Calculated properties

## rhombohedral TiAs<sub>2</sub>S<sub>6</sub> (#146), biaxially strained by +1.5% in the (0001) plane
LDA results
remark: without LO-TO splitting
highest-frequency Γ mode without LO–TO splitting: 385 cm^-1